Simulation summary

Calculations on a (100)-oriented Co3Ti surface (I4/mmm) (5.3 Å slab) with PBEsol yield a calculated band gap Eg of 0.0 eV. Calculations on a (010)-oriented Y6C2NTe3 surface (C2/m) (5.6 Å slab) with HSE06 yield a calculated band gap Eg of 0.0 eV. With r2SCAN, we obtain for GaNi5Ir2 (Fmmm) a calculated band gap Eg of 0.0 eV. With optB88-vdW, we obtain for a (110)-oriented CuGeP2 surface (I-42d) (7.5 Å slab) a calculated band gap Eg of 0.0 eV. Calculations on a (110)-oriented InZnPtZr surface (F-43m) (4.6 Å slab) with HSE06 yield a calculated band gap Eg of 0.0 eV. With HISS, we obtain for a (11-20)-oriented Ni2CoRu surface (P-6m2) (6.4 Å slab) a calculated band gap Eg of 0.0 eV. Calculations on a film, in (110) orientation, of IrYCa (thickness: approx. 7 Å) with N12-SX (remark: doubtful: the gap is so narrow that the bands may be crossed or inverted) yield a calculated band gap Eg of 0.1 eV. Calculations on a (110)-oriented La4SrSe5 surface (I4/mmm) (6.0 Å slab) with HSE06 yield a calculated band gap Eg of 0.0 eV. With LDA, we obtain for a 2D form of Hf2STe3 (C2/m) (1 layer thick) a calculated band gap Eg of 0.0 eV. With HSE06, we obtain for a (010)-oriented Cu4Ag3 surface (Cm) (5.5 Å slab) a calculated band gap Eg of 0.0 eV. Calculations on a (100)-oriented Al3Nb2 surface (C2/m) (10.4 Å slab) with r2SCAN yield a calculated band gap Eg of 0.0 eV. With HSE06, we obtain for a (100)-oriented Ga5Co2Ba surface (Immm) (8.1 Å slab) a calculated band gap Eg of 0.0 eV. With HISS, we obtain for a (100)-oriented Ti4NO surface (I4_1md) (10.4 Å slab) a calculated band gap Eg of 0.0 eV. With PBE0-1/3, we obtain for Rb3CsOBr2 (Immm) a calculated band gap Eg of 2.8 eV. With HSE12s, we obtain for RbNa2P (Pmmn) a calculated band gap Eg of 0.8 eV. With HSE06, we obtain for a (110)-oriented Bi2Ir surface (C2/m) (7.8 Å slab) a calculated band gap Eg of 0.0 eV. When bulk Bi2Ir (phase not stated) is measured, the band gap is 0 eV (a metal, no gap). Calculations on NiAlTe2Br2 (P-1) with LDA yield a calculated band gap Eg of 0.0 eV. With HSE06, we obtain for a (100)-oriented YLa2Mg surface (C2/m) (10.5 Å slab) a calculated band gap Eg of 0.0 eV. Calculations on Zn2CaSr3 (P4mm) with r2SCAN yield a calculated band gap Eg of 0.0 eV. With HSE06, we obtain for a (111)-oriented Cu2P surface (Fm-3m) (6.2 Å slab) a calculated band gap Eg of 0.0 eV. Calculations on NbNiGe (Pnma) with HSE03 yield a calculated band gap Eg of 0.0 eV. With N12-SX, we obtain for a film, in (11-20) orientation, of TlScGeCl6 (~10 Å thick, indexed on the ordered crystal's axes, outermost Cl replaced by Br) a calculated band gap Eg of 4.1 eV. With HSE06+D3(BJ), we obtain for a 2D form of Pt3TeS5 (Cm) (1 layer thick) a calculated band gap Eg of 1.8 eV. Calculations on a (10-10)-oriented Ga5PtSc3 surface (P-62m) (22.9 Å slab) with HSE06 yield a calculated band gap Eg of 0.0 eV.